Simulation summary

- (10-10)-oriented hexagonal SnZrHf surface (P-62m, hexagonal), film thickness 6.7 Å: r²SCAN+SOC work function Φ 3.94 eV
- (100)-oriented tetragonal ZnMg2N2 surface (I4/mmm, tetragonal), film thickness 4.7 Å: GAM work function Φ 3.62 eV
- (11-20)-oriented hexagonal PtCaAs surface (P-6m2, hexagonal), film thickness 6.3 Å: HSE06 work function Φ 3.65 eV
- (10-10)-oriented rhombohedral Pt3Rh surface (R-3m, rhombohedral), film thickness 7.9 Å: PBEsol work function Φ 5.52 eV
- (100)-oriented tetragonal MnPdSrGe2 surface (I-4m2, tetragonal), film thickness 8.5 Å: HISS work function Φ 3.90 eV
- (110)-oriented orthorhombic PdLaMg2 surface (Cmcm, orthorhombic), film thickness 11.9 Å: optB88-vdW work function Φ 3.65 eV
- AgSr2, (101) film, thickness ≈ 10 Å, La substituted for the outermost Sr: PBEsol work function Φ 2.81 eV
- YZr3 (P63/mmc), (10-10) surface, 11.4 Å film: r²SCAN work function Φ 3.28 eV
- (110)-oriented cubic InPdPtZr surface (F-43m, cubic), film thickness 6.9 Å: mBEEF work function Φ 4.21 eV
- Y3Rh (Pnma), (100) surface, 10.6 Å film: PBEsol work function Φ 3.24 eV
- AgNbTaS4, sheet: HSE06 (remark: doubtful) work function Φ 6.04 eV
- (100)-oriented tetragonal In8Sr surface (I4/mmm, tetragonal), film thickness 19.6 Å: PBEsol (remark: doubtful: the cells may differ in a second way, such as a distortion that only some of them made, so their differences needn't come from the stated change) work function Φ 3.92 eV
- Fe2Ga3 (P-3m1), (0001) surface, 9.8 Å film: HSEsol work function Φ 4.80 eV
- (100)-oriented orthorhombic Ga2RuCa surface (Pnma, orthorhombic), film thickness 7.3 Å: r²SCAN work function Φ 4.12 eV
- Sc6RuGa2 (P-62m), (10-10) surface, 6.6 Å film: r²SCAN work function Φ 3.42 eV
- (11-20)-oriented trigonal Ti2NbSiC4 surface (P3m1, trigonal), film thickness 6.5 Å: PBEsol work function Φ 3.60 eV